According to r²SCAN, an O atom (of a hydroxyl; neighbours Zn at 1.96 Å (which has 4 O), In at 2.17 Å (6 O); H at 0.983 Å; 0.98 Å from the defect) at interstitial H (charge +1; as a hydroxyl; nearest metals Zn at 2.3 Å, Ga at 2.4 Å, In at 2.5 Å, In at 2.8 Å and Zn at 3.0 Å) in a-InGaZnO<sub>4</sub> (cooling rate 3 K/ps) (remark: such values missed their lab check; a learned potential made the glass; includes a lasting rearrangement of the glass) has a quadrupole coupling C_Q of ¹⁷O of -5.01 MHz and a field-gradient asymmetry η of 0.51.
At the HSE06 on r2SCAN geometries level, an O atom (bonded to 2 In and 2 Zn; 2.70 Å from the defect) at an O vacancy holding two H (charge 0; as two H on metals; the missing O was bonded to 1 In and 3 Zn; nearest metals Zn at 2.1 Å, Zn at 2.1 Å, Zn at 2.3 Å, In at 2.3 Å and Zn at 3.2 Å) in a-InZnO (In:Zn = 1:3) (remark: such values missed their lab check; a learned potential made the glass) shows a quadrupole coupling C_Q of ¹⁷O of 3.94 MHz.
At the r²SCAN level, an O atom (bonded to 2 In and 2 Zn; 3.21 Å from the defect) at an O vacancy holding one H (charge +1; as H on metal; the missing O was bonded to 2 In and 2 Zn; nearest metals Zn at 2.0 Å, In at 2.3 Å, Zn at 2.4 Å, In at 2.5 Å and Zn at 2.9 Å) in amorphous indium gallium zinc oxide with an atomic ratio of In:Ga:Zn = 5:1:6 (remark: such values missed their lab check; a learned potential made the glass) shows a quadrupole coupling C_Q of ¹⁷O of 2.96 MHz and a field-gradient asymmetry η of 0.86.
According to HSE06 on r2SCAN geometries, an O atom (bonded to 4 In at 2.06 to 2.33 Å) in a-InGaO (In:Ga = 3:1) (defect-free, quenched sample 2) (remark: such values missed their lab check; a learned potential made the glass) has a quadrupole coupling C_Q of ¹⁷O of -3.04 MHz.
At the r²SCAN level, an O atom (bonded to 3 In; 3.25 Å from the defect) at an O vacancy (charge +2; the missing O was bonded to 1 In, 1 Ga and 2 Zn; nearest metals In at 2.3 Å, Zn at 2.4 Å, Zn at 2.5 Å, Ga at 3.1 Å and Zn at 3.2 Å) in amorphous indium gallium zinc oxide with an atomic ratio of In:Ga:Zn = 4:1:1 (remark: such values missed their lab check; a learned potential made the glass; includes a lasting rearrangement of the glass) shows a quadrupole coupling C_Q of ¹⁷O of 5.71 MHz and a field-gradient asymmetry η of 0.46.
At the r²SCAN level, an O atom (bonded to 3 In and 1 Zn; 3.52 Å from the defect) at an O vacancy holding two H (charge +2; as one H on metal and a hydroxyl; the missing O was bonded to 4 In; nearest metals In at 2.0 Å, In at 2.1 Å, In at 2.4 Å, In at 2.6 Å and In at 3.5 Å) in amorphous In-Zn oxide (In:Zn = 1:1) (remark: such values missed their lab check; a learned potential made the glass) shows a quadrupole coupling C_Q of ¹⁷O of 2.70 MHz and a field-gradient asymmetry η of 0.49.
At the HSE06 on r2SCAN geometries level, an O atom (bonded to 2 In and 1 Ga; 2.72 Å from the defect) at an O vacancy (charge +2; the missing O was bonded to 1 In and 2 Ga; nearest metals Ga at 2.1 Å, In at 2.4 Å, Ga at 2.5 Å, Ga at 3.2 Å and Ga at 3.4 Å) in amorphous indium gallium zinc oxide with an atomic ratio of In:Ga:Zn = 1:2:1 (remark: such values missed their lab check; a learned potential made the glass) shows a quadrupole coupling C_Q of ¹⁷O of 6.11 MHz.
According to HSE06 on r2SCAN geometries, an O atom (bonded to 1 Ga and 2 Zn; 3.02 Å from the defect) at interstitial H (charge -1; as H on metal; nearest metals Ga at 1.5 Å, Zn at 2.2 Å, Zn at 2.3 Å, Zn at 2.9 Å and Zn at 3.4 Å) in a-GaZnO (Ga:Zn = 1:2) (remark: such values missed their lab check; a learned potential made the glass; usually not the lowest form at this charge) has a quadrupole coupling C_Q of ¹⁷O of -3.70 MHz.
At the r²SCAN level, an O atom (bonded to 3 In and 1 Zn at 2.03 to 2.16 Å) in amorphous In-Zn oxide (In:Zn = 2:1) (defect-free, quenched sample 1) (remark: such values missed their lab check; a learned potential made the glass; the sign means little, as η is near 1) shows a quadrupole coupling C_Q of ¹⁷O of 3.01 MHz and a field-gradient asymmetry η of 0.99.
According to r²SCAN, an O atom (bonded to 3 In and 1 Zn; to 2 In and 1 Zn without the defect; 2.61 Å from the defect) at interstitial H (charge -1; as H on metal; nearest metals In at 1.8 Å, Zn at 1.9 Å, Zn at 1.9 Å, Zn at 2.3 Å and Ga at 3.2 Å) in amorphous indium gallium zinc oxide with an atomic ratio of In:Ga:Zn = 2:1:1 (remark: such values missed their lab check; a learned potential made the glass; usually not the lowest form at this charge) has a quadrupole coupling C_Q of ¹⁷O of -1.43 MHz and a field-gradient asymmetry η of 0.56.
According to LAK on r2SCAN geometries, an O atom (bonded to 3 In and 1 Ga at 1.93 to 2.55 Å) in a-InGaO (In:Ga = 1:1) (defect-free, quenched sample 1) (remark: such values missed their lab check; a learned potential made the glass) has a quadrupole coupling C_Q of ¹⁷O of 2.46 MHz.
At the r²SCAN level, an O atom (neighbours Zn at 1.94 Å (which has 4 O), Zn at 1.95 Å (4 O), Zn at 1.97 Å (3 O), Zn at 2.01 Å (3 O); 2.65 Å from the defect) at an O vacancy (charge 0; the missing O was bonded to 4 Zn; nearest metals Zn at 1.5 Å, Zn at 1.8 Å, Zn at 2.0 Å, Zn at 2.4 Å and Zn at 3.2 Å) in amorphous In-Zn oxide (In:Zn = 1:5) (remark: such values missed their lab check; a learned potential made the glass) shows a quadrupole coupling C_Q of ¹⁷O of 2.20 MHz and a field-gradient asymmetry η of 0.83.
At the r²SCAN level, an O atom (bonded to 4 Zn at 1.91 to 2.21 Å) in amorphous indium gallium zinc oxide with an atomic ratio of In:Ga:Zn = 1:3:6 (defect-free, quenched sample 1) (remark: such values missed their lab check; a learned potential made the glass) shows a quadrupole coupling C_Q of ¹⁷O of 3.20 MHz and a field-gradient asymmetry η of 0.64.
At the HSE06 on r2SCAN geometries level, an O atom (bonded to 3 In; 3.45 Å from the defect) at interstitial H (charge -1; as H on metal; nearest metals In at 1.8 Å, In at 1.9 Å, Ga at 3.1 Å, Ga at 3.3 Å and In at 3.3 Å) in amorphous In-Ga-Zn oxide (In:Ga:Zn = 10:1:1) (remark: such values missed their lab check; a learned potential made the glass; usually not the lowest form at this charge; includes a lasting rearrangement of the glass) shows a quadrupole coupling C_Q of ¹⁷O of 2.79 MHz.
At the r²SCAN level, an O atom (bonded to 1 In and 3 Ga; 3.35 Å from the defect) at interstitial H (charge +1; as a hydroxyl; nearest metals Ga at 2.4 Å, In at 2.4 Å, Zn at 2.5 Å, Ga at 2.6 Å and Ga at 2.9 Å) in amorphous indium gallium zinc oxide with an atomic ratio of In:Ga:Zn = 2:3:1 (remark: such values missed their lab check; a learned potential made the glass) shows a quadrupole coupling C_Q of ¹⁷O of 3.48 MHz and a field-gradient asymmetry η of 0.61.
At the r²SCAN level, an O atom (bonded to 2 In and 1 Zn at 1.96 to 2.08 Å) in amorphous indium gallium zinc oxide with an atomic ratio of In:Ga:Zn = 4:2:3 (defect-free, quenched sample 5) (remark: such values missed their lab check; a learned potential made the glass) shows a quadrupole coupling C_Q of ¹⁷O of 3.74 MHz and a field-gradient asymmetry η of 0.50.
At the r²SCAN level, an O atom (bonded to 2 In, 1 Ga and 1 Zn at 1.81 to 2.31 Å) in amorphous indium gallium zinc oxide with an atomic ratio of In:Ga:Zn = 1:3:2 (defect-free, quenched sample 3) (remark: such values missed their lab check; a learned potential made the glass; the sign means little, as η is near 1) shows a quadrupole coupling C_Q of ¹⁷O of 3.14 MHz and a field-gradient asymmetry η of 0.98.
According to HSE06 on r2SCAN geometries, an O atom (bonded to 2 Ga and 1 Zn; 3.02 Å from the defect) at an O vacancy (charge 0; the missing O was bonded to 2 Ga and 2 Zn; nearest metals Ga at 1.5 Å, Ga at 1.7 Å, Zn at 2.5 Å, Zn at 2.6 Å and Ga at 3.3 Å) in amorphous Ga-Zn oxide (Ga:Zn = 5:1) (remark: such values missed their lab check; a learned potential made the glass) has a quadrupole coupling C_Q of ¹⁷O of 6.19 MHz.
According to LAK on r2SCAN geometries, an O atom (bonded to 2 In and 2 Zn; 3.69 Å from the defect) at an O vacancy (charge +2; the missing O was bonded to 1 In and 2 Ga; nearest metals Ga at 2.6 Å, In at 2.7 Å, Ga at 2.8 Å, Zn at 3.3 Å and Ga at 3.3 Å) in amorphous indium gallium zinc oxide with an atomic ratio of In:Ga:Zn = 2:1:2 (remark: such values missed their lab check; a learned potential made the glass) has a quadrupole coupling C_Q of ¹⁷O of -2.86 MHz.
At the HSE06 on r2SCAN geometries level, an O atom (bonded to 2 In, 1 Ga and 1 Zn; to 2 In and 1 Ga without the defect; 3.93 Å from the defect) at interstitial H (charge +1; as a hydroxyl; nearest metals Zn at 2.3 Å, Zn at 2.5 Å, Zn at 2.5 Å, In at 2.6 Å and In at 2.7 Å) in amorphous indium gallium zinc oxide with an atomic ratio of In:Ga:Zn = 3:1:2 (remark: such values missed their lab check; a learned potential made the glass) shows a quadrupole coupling C_Q of ¹⁷O of 3.59 MHz.
According to r²SCAN, an O atom (bonded to 3 In and 1 Zn at 1.95 to 2.24 Å) in amorphous In-Ga-Zn oxide (In:Ga:Zn = 2:2:1) (defect-free, quenched sample 3) (remark: such values missed their lab check; a learned potential made the glass) has a quadrupole coupling C_Q of ¹⁷O of -1.91 MHz and a field-gradient asymmetry η of 0.38.